## zinc-blende GaAs, -3% equibiaxial strain in (001)
PBE0@PBE results
calculated minimum direct band gap: 1.594 eV
observed: unstrained GaAs (zincblende, F-43m): band gap = 1.42 eV (298 K)

## Mn3Fe3Ni4 [P4/mmm, no. 123], +2.4% uniaxial deformation along [110]
PET-OMat-S (machine-learned potential) results
energy relative to the unstrained structure: 1.972 meV atom⁻¹
uniaxial stress σ (positive in tension): 2.465 GPa